At the HSE06 at r2SCAN's lattice level, C on O's site next to Ga on In's site in bixbyite In2O3 [Ia-3] (charge +2, C1 symmetry, local vibrational mode: the 3rd highest of 3 found about its light atoms, mainly a stretch of Ga-C) (remark: its lab check passed, but had no case like this) shows a wave number within the harmonic approximation of 813 1/cm.
According to TASK, interstitial O near the orthorhombic Hf0.5Zr0.5O2(100)/amorphous SiO2 interface (5.6 Å into the orthorhombic Hf0.5Zr0.5O2 from interface 2, bonded to 2 Hf + 1 O at charge 0, bonded to 2 Hf + 1 Zr at charge -2) (remark: one site in one model; the same calculation in HSE06 missed its lab check) has an effective electron correlation energy, U_eff, of the defect in charge state -1 of -0.89 eV.
At the r2SCAN ΔSCF on r2SCAN+rVV10 geometries level, a Cl atom (in Cl3Si; bonded to Si; one of 3 alike) of reacted SiHCl3 (split into Cl3HOSi (with OH from the slab, with no bond to the surface) and H (on Ge)) on Ge(100)-(2×1), with one OH and one H on each dimer, and every OH on the same side of the row (coverage 0.78 per nm²) (remark: its lab check passed, but had no case like this; other products may be lower) shows a Cl 2p3/2 core ionization energy (relative to the vacuum level of the surface with no adsorbate, calibrated using one experimental peak) of 205.05 eV.
According to DD-r2SCAN, the Hf_Al–V_Al center in α-Al2O3 (minimum-energy configuration at every charge state) (remark: not checked against measurements) has a relaxation volume in charge state -1 with the Fermi level at the valence band maximum of 13.0 Å³ and a relaxation volume for q = -1, EF at the CBM of 5.0 Å³.
At the r2SCAN meta-GGA level, the Si_Ga–H_i center in GaP (charge 0, C3v symmetry, local vibrational mode: the 3rd highest of 4, 2-fold degenerate) shows a Δω_harm (²⁸Si→³⁰Si at defect Si) of -8.9 1/cm.
According to PBEsol on HSE06 geometries, Bi_La in hexagonal La2O3 [No. 164] (charge +1, spin 1/2, about C3v symmetry, nucleus: O with 1 Bi at 2.14 Å and 3 La at 2.48 to 2.61 Å, with the most spin, mean of 3 alike) (remark: this charge is never the stable one) has an isotropic hyperfine interaction with the oxygen-17 nucleus of -20.0 MHz, an anisotropic part b of the ¹⁷O hyperfine interaction (A∥ = a_iso + 2b) of -22.7 MHz, a ¹⁷O quadrupole coupling constant of -5.00 MHz and a site spin magnetisation (Voronoi-cell integration) of 0.149 electrons.
At the LAK on r2SCAN geometries level, an In atom (bonded to 5 O; 3.04 Å from the defect) at interstitial H (charge -1; as H on metal; nearest metals In at 1.7 Å, Ga at 2.6 Å, In at 2.8 Å, In at 3.0 Å and In at 3.4 Å) in In-Ga-O in the amorphous phase (In:Ga at. ratio 2:1) (remark: such values missed their lab check, which had only other elements; a learned potential made the glass; usually not the lowest form at this charge; includes a lasting rearrangement of the glass) shows a nuclear quadrupole interaction constant C_Q(¹¹⁵In) of -221 MHz.
According to LAK on r2SCAN geometries, an In atom (neighbours O at 2.08, 2.09, 2.12, 2.17 and 2.19 Å; nearest metal Zn at 3.26 Å; 2.47 Å from the defect) at an O vacancy (charge +2; the missing O was bonded to 3 In; nearest metals In at 2.5 Å, In at 2.6 Å, In at 2.6 Å, In at 3.4 Å and In at 3.4 Å) in In-Zn-O in the amorphous phase (In:Zn at. ratio 5:1) (remark: such values missed their lab check, which had only other elements; a learned potential made the glass; the sign means little, as η is near 1) has a nuclear quadrupole interaction constant C_Q(¹¹⁵In) of -89 MHz and a η (EFG) of 0.99.
According to r2SCAN with half a core hole, the O atom (of those within 4 Å) whose 1s level changes most at an O vacancy (charge 0) in amorphous In-Ga-Zn oxide (In:Ga:Zn = 1:2:1) (remark: such values missed their lab check; a learned potential made the glass; some sites include a lasting rearrangement of the glass) has a 1σ of the O K-edge XANES centroid (N = 32 sites) of 0.30 eV, an O K-edge XAS centroid (528–548 eV, 1 eV broadening, calibrated to the measured ZnO peak), averaged over the 7 sites bonded to 2 Ga and 1 Zn of 539.13 eV, an O K-edge XAS centroid (528–548 eV, 1 eV broadening, calibrated to the measured ZnO peak), averaged over the 3 sites bonded to 2 In and 1 Ga of 538.58 eV, an O K-edge XAS centroid (528–548 eV, 1 eV broadening, calibrated to the measured ZnO peak), averaged over the 4 sites bonded to 1 In and 2 Ga of 538.99 eV, an O K-edge NEXAFS centroid position (528 to 548 eV, broadened by 1 eV, energy axis calibrated on the experimental ZnO peak, mean of the 9 absorbing sites with a first coordination shell of 1 In, 1 Ga and 1 Zn) of 538.90 eV and an O K-edge NEXAFS centroid position (528 to 548 eV, broadened by 1 eV, energy axis calibrated on the experimental ZnO peak, mean of the 3 absorbing sites with a first coordination shell of 1 In, 1 Ga and 2 Zn) of 538.88 eV.
At the harmonic transition-state theory on r2SCAN+rVV10//rev-vdW-DF2 level, Al(CH3CH(CH2)CH3)2* + Ti(CH3)Cl3* → Al(CH3CH(CH2)CH3)2Cl* + Ti(CH3)Cl2* on the Al-terminated Al3Ti(110) surface (remark: the same calculation in rev-vdW-DF2 missed its lab check on barriers; may include the slab's own magnetism; only an estimate, as no saddle converged) shows a log10 of the forward rate constant in s⁻¹ at 200 °C, per site at unit coverages of 8.4, a log10 of the forward rate constant in s⁻¹ at 300 °C, per site at unit coverages of 9.1, a log10 of the forward rate constant in s⁻¹ at 400 °C, per site at unit coverages of 9.7 and a log10 of the reverse rate coefficient in s⁻¹ per surface site at 300 °C, for unit coverages of the reacting species of 10.4.
At the r2SCAN ΔSCF on r2SCAN+rVV10 geometries level, a surface Al atom (bonded to 3 N and F; 1.8 Å below the adsorbate-free surface's top heavy atom) beside intact adsorbed H2O on AlN(0001) slab with three F adatoms per four first-layer Al atoms (coverage = 1.00/nm2) (remark: its lab check passed, but had no case like this; the slab has an unscreened polarization field; the slab's own field lowers the top's lines by roughly 0.55 eV against the substrate's; a bond of the surface opens) shows a binding energy offset of the aluminum 2p3/2 photoemission peak from the substrate's own peak of 1.00 eV and an Al 2p3/2 CLS in the initial-state approximation, relative to the substrate peak of 0.72 eV.
At the r2SCAN on HSE06 geometries level, the Sr_Hf–Ta_Hf center in HfO2 [No. 29] (charge 0, spin 1/2, about C1 symmetry, nucleus: Hf with 7 O at 2.02 to 2.25 Å, 2.08 Å from the atom with the most spin) (remark: this charge is never the stable one; the electron may be partly the host's own; the isotropic part lacks core polarization) shows a ¹⁷⁷Hf isotropic hyperfine parameter a_iso of -22.7 MHz and a dipolar ¹⁷⁷Hf hyperfine coupling constant T (A∥ = a_iso + 2T) of -0.80 MHz.
According to DFT (PBEsol), the band of the bend of OH bonded to Si (mixed with the Si-O stretch of OH bonded to Si; motion of the slab's own bonds; one mode per cell) at the reacting site before the step O-H* + Ir(MeCp)(chd) → O-Ir(chd)* + MeCpH (chd = 1,3-cyclohexadiene) on (101)-oriented alpha-cristobalite SiO2 with 4.9 Q3 Si-OH surface sites per nm² (1.6 nm² surface cell) (remark: not checked against measurements; rough, from few k-points) has a sum of the two in-plane components of the infrared intensity per cell of 97 km/mol.
According to r2SCAN+rVV10, Mg-Si co-doped wurtzite Al0.67Sc0.33N with 2.08% Mg and 2.08% Si on the cation sites (σ = 0, single SQS configuration, Al30Sc16SiMgN48) has a mean net Bader charge of Al of 2.49 e, a mean net Bader charge of Sc of 1.88 e, a mean net Bader charge of Mg of 1.69 e, a mean net Bader charge of Si of 3.12 e and a mean net Bader charge of N of -2.29 e.
At the HSE06 hybrid DFT level, the Mg_Si–F_i center in 4H-SiC (4H polytype, charge +1, spin 1, on the quasi-cubic site of Si, about Cs symmetry, nucleus: Si with 4 C at 1.85 to 1.95 Å and 1 Mg at 2.58 Å, 1.87 Å from the atom with the most spin, mean of 2 alike) (remark: the isotropic part lacks core polarization) shows a ²⁹Si isotropic hyperfine coupling constant of 13.8 MHz and an axial spin-dipolar term b of the ²⁹Si A-tensor (A∥ = a_iso + 2b) of -0.59 MHz.
According to rev-vdW-DF2, the reaction MoHCp2* → MoCp2* + H* on Si-terminated Mo5Si3(110) (remark: this method puts whole depositions too far uphill) has a ΔE_rxn (species adsorbed separately) of -0.55 eV.
According to r2SCAN meta-GGA, W substituting for Cu at the Σ5 (310)[001] symmetric tilt grain boundary in θ-CuAl2 (solute coverage 1.1 atoms/nm²) (remark: not checked against measurements; may include another fault beside the boundary) has a segregation energy from the same sort of site in bulk CuAl2 (negative if bound) at the most stable site of -0.30 eV.
According to a collision-limit estimate on ωB97M-V//PBE0-D3(BJ), the gas-phase reaction [ZnCl(OMe)]2 → 2 ZnCl(OMe) (remark: not checked against measurements) has an upper limit of log10 k∞ (k∞ in s⁻¹) at 200 °C of -1.9 and an upper limit of log10 k∞ (k∞ in s⁻¹) at 300 °C of 1.8.
At the DFT (PBEsol) level, Ag at the coincidence boundary between Ru (0001) and WC-prototype TaN (0001) terminated by N (one solute per 1.01 nm² of interface, lattice-matched at 16:13 surface cells with a 13.9° twist, mismatch strain of 2.2% and 2.2% taken up by TaN) (remark: not checked against measurements; an idealized interface, with no sites tried inside the TaN) shows a solute binding energy at the most stable site relative to a substitutional site in bulk Ru, negative if bound of -0.89 eV.
According to ωB97M-V/SMD//B3LYP-D4, the third transition state in the aqueous cleavage of the Ge-O bond of Ge(OH)2F-OSiH3 (a cluster model of SiGe's oxide) by OH⁻ (3 further explicit waters, etchant at 1 mol/L, associative path; at this point: 2 H transfers) has a Wiberg bond index (WBI) for the Ge-O bond to the departing group of 0.68, an IAO-derived charge of the germanium center of 1.76 e and an IAO charge q(O) of the leaving atom of -0.99 e.
According to optB88-vdW//rev-vdW-DF2, the reaction HfBr4(g) + 3/2 (CH3)3CNH2(g) → HfN(s) + CH3C(CH2)CH3(g) + 1/2 CH3C(CH3)NH(g) + 1/4 C2H4(g) + 4 HBr(g) (remark: this method missed its lab check, putting depositions too far uphill) has an electronic energy of reaction of 4.33 eV, a reaction free energy at 200 °C with each gas at 1 bar of 1.61 eV, a reaction free energy at 300 °C with each gas at 1 bar of 1.17 eV and a reaction free energy at 400 °C with each gas at 1 bar of 0.72 eV.
According to r2SCAN meta-GGA, C_O in MgO (total magnetization (μB): 2 for q = +2, 3 for q = +1) (remark: one charge is never the lowest (negative U); one vibration describes it poorly; from an extrapolated curve; such values missed their lab check) has a S (q = +2, from the q = +1 geometry) of 20 and a S (q = +1, from the q = +2 geometry) of 120.
According to HSE06 (partly with r2SCAN force constants) + T-matrix and Boltzmann transport, the O vacancy in monoclinic ZrO2 (threefold-coordinated O site, +2 charge state, free-carrier scattering neglected, defect concentration 1×10²⁰ cm⁻³, T = 300 K, RTA) (remark: the same calculation in r2SCAN missed its lab check on dopants that give free carriers; the defect's scattering is probably a little low; the host's anharmonic force constants fit less well than usual; a lower structure may have been missed; this charge state may not be the stable one) has a phonon MFP at 50% thermal conductivity accumulation of 24 nm.
At the HISS level, a near-interfacial V_Si center in a Si2N2O-on-Si(001) stack (5.2 Å into the Si from interface 1, at a site bonded to 4 Si) (remark: one site in one model; shallow levels aren't counted; a nearby site is lower; a lower state of another sort isn't counted) shows a q(EF = E_VBM), Si of 1 e and a q at EF = E_CBM of Si of -1 e.